DFT results

DFT-r2SCAN run on LiCu4Br5 (Imm2) finished: magnetic moment per atom = 0.0 μ_B/atom
DFT-r2SCAN run on Rb2PbGeBr6 (P2_1) finished: magnetic moment per atom = 0.0 μ_B/atom
r2SCAN+rVV10 run on ThZnSi (P6_3/mmc) finished: magnetic moment per atom = 0.0 μ_B/atom
DFT-r2SCAN run on ErCd2In (Cmcm) (remark: 4f moments left out) finished: magnetic moment per atom = 0.0 μ_B/atom
DFT-r2SCAN run on Zr2B2S (P-6m2) finished: magnetic moment per atom = 0.0 μ_B/atom
r2SCAN+rVV10 run on TlBiF4 (P2_1/m) finished: magnetic moment per atom = 0.0 μ_B/atom
DFT-r2SCAN run on TcAgP4 (C2/m) finished: magnetic moment per atom = 0.0 μ_B/atom
DFT-r2SCAN run on ReTeS (F-43m) finished: magnetic moment per atom = 0.0 μ_B/atom
DFT-r2SCAN run on BaB3C3 (P-62m) finished: magnetic moment per atom = 0.0 μ_B/atom
DFT-r2SCAN run on Li2RhP2 (Cmce) finished: magnetic moment per atom = 0.0 μ_B/atom
DFT-r2SCAN run on Li2CuTaSe4 (P-42m) finished: magnetic moment per atom = 0.0 μ_B/atom
rev-vdW-DF2 run on ZrIBr (Pmn2_1) finished: magnetic moment per atom = 0.0 μ_B/atom